DFT (r2SCAN) predicts that vacancy-mediated Al diffusion in trimolybdenum silicide (Pm3̄n) (on Mo's site, paired with a vacancy of Mo) (remark: this method missed its lab check; an upper bound) has an activation energy of diffusion at a fixed vacancy concentration of 2.16 eV.